DFT results

| Crystal | Symmetry | Case | Functional | Remark | Theoretical bandgap [eV] |
|---|---|---|---|---|---|
| Cs4RbCuSb2(10-10) | R-3m, No. 166 | 9.1 Å slab | hybrid DFT (HSE06) | doubtful: the gap is so narrow that the bands may be crossed or inverted | 0.1 |
| InGa4AlAs3N3 | P1, No. 1 | - | hybrid DFT (HSE06) | - | 0.6 |
| HfGe3O8 | P2, No. 3 | - | hybrid DFT (HSE06) | - | 4.6 |
| BaMgAg | I4/mmm | (100) surface, 7.1 Å film | N12 | - | 0.0 |
| Sr2AlGeP(010) | P21/m, No. 11 | 4.2 Å slab | hybrid DFT (HSE06) | - | 0.8 |
| MoPtNi2 | I4/mmm | (100) surface, 7.5 Å film | hybrid DFT (HSE06) | - | 0.0 |
| V9Te8 | P1, No. 1 | - | hybrid DFT (HSE06) | - | 0.0 |
| K2MgSnTe4(100) | I-42m, No. 121 | 17.1 Å slab | hybrid DFT (HSE06) | - | 2.0 |
| Ca3Ga4Si2(001) | C2/m, No. 12 | 16.5 Å slab | HISS | - | 0.0 |
| Ba4Au3 | C2/m | - | DFT (PBEsol) | - | 0.0 |
| Pb4SnS3Te2 | I4mm, No. 107 | - | hybrid DFT (HSE06) | - | 0.9 |
| Hf2Ni4ZnGa | - | thin (10-10)-oriented layer, thickness ≈ 10 Å, Pt substituted for the outermost Ni | hybrid DFT (HSE06) | - | 0.0 |
| CaAg2S2(11-20) | P-3m1, No. 164 | 10.3 Å slab | hybrid DFT (HSE06) | - | 1.9 |
| ScPd7As2(100) | I4/mmm, No. 139 | 8.0 Å slab | HISS | - | 0.0 |
| SrHOCl | P63mc, No. 186 | - | hybrid DFT (HSE06) | - | 6.5 |
| Ca5MnP4(010) | Cm, No. 8 | 6.1 Å slab | HSE12s | not the ground state | 0.0 |